Calculated properties

Compound; System; Method; Remark; log10(k_rev/s⁻¹) at 250 °C
bare tungsten(110); "reaction Hf(NMe2)4 → C8H23HfN4* + H* (by C-H scission; Hf(NMe2)4 = tetrakis(dimethylamido)hafnium) at a full inhibitor layer of benzenethiol (bound by PhSH → C6H5* + S* + ½ H2; 2.0 per nm²), surface cell area 1.48 nm², p = 10 Pa"; transition-state theory on r²SCAN+rVV10; "not checked against measurements; a product has no bond to the surface, and might desorb; an unconfirmed saddle; with estimated vibrations"; 10.5